monoclinic ZnCd₂Hg₄STe₆ [Cm, monoclinic] / DFT-PBEsol / ΔHf -0.27 eV atom⁻¹
Mn5Si [P-62m], (10-10) surface, 3.7 Å film / DFT-PBEsol (remark: doubtful) / mean nearest-neighbour (NN) spacing 2.453 angstrom / distance between the top and bottom atomic planes of the slab 2.613 angstrom / separation of the closest pair of atoms 2.436 angstrom
monoclinic Ti₄W [P2₁/m, monoclinic], (010) face, film 9.1 angstroms in thickness / r2SCAN+SOC / electron work function 4.41 eV
MnP-type PdSn, (110) face, film 6.6 angstroms in thickness / DFT-HSE06 / theoretical bandgap 0.00 eV [experiment: bulk PdSn (B31, Pnma): band gap = 0 eV (a metal, no gap)]
monoclinic Ni₃Ge₂ [P2/c, monoclinic], Ga_Ge defect (6-fold site), on 1 of 12 sublattice sites / DFT-r2SCAN / N(E) within ~0.4 eV of EF 0.478 states/eV per atom
Bi5SbSe3Te6 [Cm] / SCAN+rVV10 / electron effective mass m* 0.11 m0
tetragonal Y₅Au₄Al [P4/mmm, tetragonal], (110) face, film 10.1 angstroms in thickness / DFT (LDA) / electron work function 3.03 eV
wolframite-type indium tantalate, Si_O defect (next to 1 In and 2 Ta), on 1 of 16 sublattice sites / DFT-r2SCAN / substitutional energy 8.03 eV
monoclinic AgCd₃PS₆ [Cc, monoclinic], Liᵢ× defect, 44-site supercell / r2SCAN+D4 / theoretical widest DOS gap near the Fermi level EF 1.704 eV / theoretical energy of the lowest unoccupied state relative to the highest occupied state 0.000 eV
orthorhombic LiCu₂Ag₂Zn₄ [Immm, orthorhombic] / DFT (LDA) / N(E) within ~0.4 eV of EF 0.267 states/eV per atom
rhombohedral MgBi₂Te₄ [R-3m, rhombohedral] / r2SCAN+D3(BJ) / volume per atom 32.5 Å³ per atom
La2Ir3AgSb4 [C222], As substituting for Sb (site 3 of 3), 1 in 12 / r2SCAN+SOC / N(E) within ~0.4 eV of EF 0.455 states/eV per atom
cubic Ti₄Rh₄AsP₃ [P-43m, cubic] / PET-OMAD-S (machine-learned potential) / ΔHf -0.98 eV atom⁻¹
hexagonal SrCuAs [P-6m2, hexagonal] / DFT-r2SCAN / ΔHf -0.92 eV atom⁻¹
HfAuAg [I4mm], neutral Au vacancy, 27-atom cell / DFT-PBEsol / N(E) within ~0.4 eV of EF 0.482 states/eV per atom
InGaSSe2 [R3m] / r2SCAN+D3(BJ) / electron effective mass m* 0.15 m0
Al8As5Sb3 [P1], Sn substituting for Sb (site 3 of 3), 1 in 6 / DFT-r2SCAN (remark: doubtful) / substitutional energy 1.37 eV
monoclinic SrAsP₂ [Cm, monoclinic] / DFT-HSE06 (remark: doubtful: it includes the strain energy of another functional's geometry) / mixing enthalpy with respect to C2/m SrP₃ and C2/m SrAs₃ 16.75 meV per atom
tetragonal Ba₂SrIn [P4/mmm, tetragonal] / PET-MAD-S 1.6 (machine-learned potential) / B0 13 GPa
orthorhombic barium cobaltite (BaCoO₃) [Cmcm, orthorhombic], (100) face, film 5.7 angstroms in thickness / vdW-DF-C09 / N(E) within ~0.2 eV of EF 0.912 states/eV per atom / degree of spin polarisation around EF -46.52 % / maximum local spin moment 1.328 μB
monoclinic Tl₃AsSe₂S [Cm, monoclinic] / DFT (LDA) / volume per atom 26.1 Å³ per atom
orthorhombic TiCo₆Al₅ [Cmmm, orthorhombic], (010) face, film 6.0 angstroms in thickness / MACE-MPA-0 (machine-learned potential) / γ_surf 1.95 J/m²
cubic Fr₂PdBr₆ [Fm-3m, cubic], Co_Pd defect, on 1 of 4 sublattice sites / DD-r2SCANH / theoretical widest DOS gap near the Fermi level EF 1.199 eV / theoretical energy of the lowest unoccupied state relative to the highest occupied state 1.121 eV / net spin magnetisation per cell 1 μB
monoclinic AgInSTe [Cc, monoclinic], (010) face, film 13.0 angstroms in thickness / DFT-HSE06 / electron affinity (EA) 4.18 eV